{"formula": "Fe2Rh", "sg": "Cmcm", "xc": "r²SCAN", "shear modulus [GPa]": 95, "Young's modulus [GPa]": 247}
{"formula": "BaPt2", "sg": "Fd-3m", "xc": "r²SCAN+rVV10", "shear modulus [GPa]": 46, "Young's modulus [GPa]": 122}